Calculated properties

SiO₂/GaN structure with polar interfaces, O atom (bonded to 1 Si at 1.65 Å and 2 Ga at 1.98 to 2.00 Å; 3.0 Å from the defect's centre; 0.6 Å into the amorphous SiO2 from the interface at the Ga face (0001) of GaN) at an N vacancy with added O (charge +1; 1.3 Å into the GaN from the interface at the Ga face (0001) of GaN) in a stack by r2SCAN ΔSCF on HSE06 geometries (remark: atoms' shifts narrowly missed their lab check; one small model of the interface) → core-level shift (CLS) of O 1s from its mean binding energy inside the pristine (defect-free) amorphous SiO₂ 0.01 eV
HfO2/SiO2 on Si(001), O atom (bonded to 3 Hf at 1.99 to 2.19 Å; 2.8 Å from the defect's centre; 2.9 Å into the amorphous HfO2 from the SiO2/HfO2 interface nearest the channel's upper face) at an O vacancy (charge 0; 4.5 Å into the amorphous HfO2 from the SiO2/HfO2 interface nearest the channel's upper face) in a stack by r2SCAN ΔSCF on HSE06 geometries (remark: atoms' shifts narrowly missed their lab check; one small model of the interface; a final state kept from drawing electrons into an empty level; includes this model's interface dipole) → O 1s core-level shift relative to the mean binding energy inside the defect-free amorphous SiO₂ on the channel's upper face -1.53 eV
amorphous SiO2 on monolayer MoS2, O atom (bonded to 3 Si at 1.76 to 1.80 Å; 4.4 Å from the defect's centre; 5.5 Å into the amorphous SiO2 from the interface) at an O vacancy (charge +2; 1.8 Å into the amorphous SiO2 from the interface) in a stack by HSE06 ΔSCF on HSE06+D3(BJ) geometries (remark: atoms' shifts narrowly missed their lab check; one small model of the interface; includes a wider rearrangement of the stack) → core-level shift (CLS) of O 1s from its mean binding energy inside the pristine (defect-free) amorphous SiO₂ 3.46 eV
alpha-Al₂O₃ (R3̄c, no. 167), copper–gallium complex (Cuᵢ–Ga_Al), charge +1, atom: O with 3 Al at 1.85 to 1.98 Å and 1 Ga at 1.87 Å, 1.9 Å from the defect by HSE06 ΔSCF on r2SCAN geometries (remark: such values missed their lab check) → O 1s core-level binding energy shift from the defect-free crystal 0.51 eV
a-InGaZnO (In:Ga:Zn = 1:2:1), O atom (neighbours Ga at 1.86 Å (which has 5 O), Ga at 1.87 Å (4 O), Zn at 1.92 Å (4 O); 3.73 Å from the defect) at interstitial H (charge -1; as H on metal; nearest metals Zn at 1.6 Å, Ga at 1.9 Å, Ga at 3.0 Å, Ga at 3.1 Å and Ga at 3.2 Å) by LAK ΔSCF on r2SCAN geometries (remark: not checked against measurements; a learned potential made the glass; usually not the lowest form at this charge; without the cell's charged background, about 0.2 eV higher per unit of positive charge) → EB(O 1s) − ⟨EB(O 1s, defect-free film)⟩ -0.51 eV
a-InGaO (In:Ga = 3:1), O atom (neighbours In at 2.05 Å (which has 4 O), In at 2.11 Å (6 O), In at 2.13 Å (4 O); 2.97 Å from the defect) at an O vacancy with one H 3.7 Å away (charge -1; as H on metal; the missing O was bonded to 2 In and 1 Ga; the metals nearest to the vacant site are In at 2.0 Å, In at 2.0 Å, In at 3.4 Å, In at 3.4 Å and In at 3.5 Å) by r2SCAN ΔSCF (remark: not checked against measurements; a learned potential made the glass; metals trap two of the electrons, and in HSE06 such forms are almost never as stable as charge +1; without the cell's charged background, about 0.2 eV higher per unit of positive charge) → EB(O 1s) − ⟨EB(O 1s, defect-free film)⟩ -0.68 eV
a-InZnO (In:Zn = 1:5), O atom (neighbours Zn at 1.94 Å (which has 4 O), Zn at 1.98 Å (4 O), Zn at 2.02 Å (3 O), Zn at 2.07 Å (4 O); 2.95 Å from the defect) at an O vacancy holding one H (charge +1; as H on metal; the missing O was bonded to 1 In and 3 Zn; nearest metals Zn at 2.0 Å, Zn at 2.2 Å, In at 2.6 Å, Zn at 2.7 Å and Zn at 3.2 Å) by r2SCAN ΔSCF (remark: not checked against measurements; a learned potential made the glass; without the cell's charged background, about 0.2 eV higher per unit of positive charge) → EB(O 1s) − ⟨EB(O 1s, defect-free film)⟩ -0.04 eV
α-quartz GeO₂ (P3₁21, no. 152), yttrium–aluminum complex (Y_Ge–Al_Ge), charge 0, atom: O with 1 O at 1.50 Å, 1 Al at 1.87 Å and 1 Y at 2.26 Å, bonded to the defect's own O by PBEsol ΔSCF on r2SCAN geometries (remark: such values missed their lab check; less sure, as charge may have moved towards the hole) → O 1s core-level binding energy shift from the defect-free crystal 1.10 eV